Simulation summary

r2SCAN+rVV10 run on 4-layer WSe₂ with AbA CaC AbA BaB stacking, site order: bottom to top, uppercase = anion (remark: not checked against measurements) finished: valence-band maximum (VBM) at Γ vs. vacuum above the slab = -5.103 eV, share of the VBM partial charge density in layer 1 from the bottom = 8 %, share of the VBM partial charge density in layer 2 from the bottom = 34 %, share of the VBM partial charge density in layer 3 from the bottom = 44 %, share of the VBM partial charge density in layer 4 from the bottom = 13 %, CBM energy at 0.53 of the distance from Γ to K, referenced to the top-surface vacuum level = -3.820 eV